We ran r²SCAN+rVV10 on HgGa2Ge2Si4Se2 in P-3m1 and found that its total magnetic moment per atom is 0.00 μB per atom. When Y2Sc4SiS5 in Cmmm is calculated with r2SCAN, the total magnetic moment per atom is 0.00 μB per atom.